Calculated properties

r2SCAN+Gutzwiller run on B2 AlPd finished: m*/m_band (Gutzwiller approximation) = 1.00, Sommerfeld constant per mole of formula units from the Gutzwiller method = 1.1 mJ/(mol K²), Gutzwiller rms local moment √⟨m_z²⟩ at the most magnetic site = 0.57 μ_B
HSE06 run on monoclinic hafnium molybdate [C2/c, #15] finished: theoretical minimum direct energy gap = 4.45 eV, theoretical energy gap including spin-orbit interaction = 4.38 eV
HSE06 run on AsBa₄OSb [I4mm, #107] finished: theoretical energy gap = 1.20 eV
r²SCAN run on Ti₂V₃C₄ (titanium vanadium carbide) [C2/m, #12], (203̄)-oriented surface finished: work function = 4.08 eV
r²SCAN run on Ni₉O₁₀ (nickel oxide) [P1̄, #2] finished: magnetization M = 0.00 μ_B/atom
r²SCAN run on intermetallic MgAu₃Ga₂ [P3̄m1, #164] finished: magnetization M = 0.00 μ_B/atom
r2SCAN+U run on AcVO₄ (actinium vanadium oxide) [I4₁/amd, #141] finished: formation energy = -3.22 eV per atom
PBEsol+DMFT at 600 K run on PdCr₂O₆ (palladium chromium oxide) [P4₂/mnm, #136], double counting: following, bands: pbesol, kelvin: 600 finished: percentage of magnetic-ion-derived states at the poorer edge of the DMFT gap Eg, reported as 0 if Eg is zero or set by a wide band = 0.00 %
r²SCAN run on Ti₇Sn₃H₂ (titanium tin hydride) [Cmmm, #65] finished: crystal density = 6.28 g/cm3, formation energy with respect to competing phases = 4 meV per atom, energy of cohesion = 4.37 eV per atom, density of states at the Fermi energy = 0.51 per eV per atom
AFQMC on cohesion (against r2SCAN) run on KBiO₂ (potassium bismuth oxide) [C2/c, #15] finished: AFQMC correction to the cohesive energy = 0.04 eV per atom
PBEsol+DMFT at 600 K, paramagnetic run on ZrMo₃N₄ (zirconium molybdenum nitride) [Pm3̄m, #221] finished: DMFT mass enhancement = 1.28, DMFT electronic specific heat coefficient per formula unit = 17.3 mJ/(mol K²), DMFT instantaneous local magnetic moment = 1.724 μ_B, DMFT persistent local moment = 0.30 μ_B, Eg (DMFT, paramagnetic) = 0.0 eV
r2SCAN+U run on Bi₂VO₅ (bismuth vanadium oxide) [Ama2, #40] finished: theoretical minimum direct energy gap = 0.80 eV
optB86b-vdW run on AsCuSiZr [P4/nmm, #129] finished: volume per atom = 16.1 Å^3/atom
r²SCAN run on intermetallic Nb₅Ga₃ [I4/mcm, #140] finished: crystal density = 8.32 g/cm3, formation energy with respect to competing phases = 10 meV per atom, energy of cohesion = 5.50 eV per atom, density of states at the Fermi energy = 0.52 per eV per atom
r2SCAN+rVV10 run on orpiment (arsenic(III) sulfide) finished: shear elastic modulus = 14 GPa, elastic modulus (E) = 34 GPa; vs experiment: As2S3 (amorphous): shear modulus 6 GPa, Young's modulus 15.9 GPa (298 K)
r²SCAN run on Sr₂Co₄GaSi₃ (strontium cobalt gallium silicide) [P4mm, #99] finished: theoretical band gap after filling with hydrogen = 0.00 eV